When the H interstitial (H_i) in B1 magnesium oxide (charge -1) is calculated with HSE06, the H–Mg distance to the 4 nearest Mg neighbors is 1.76 Å, the spring constant along the H–Mg axis for each of the 4 nearest Mg atoms is 4.6 eV/Å², the H–O distance to the 4 nearest O neighbors is 2.08 Å and the spring constant along the H–O axis for each of the 4 nearest O atoms is 5.2 eV/Å².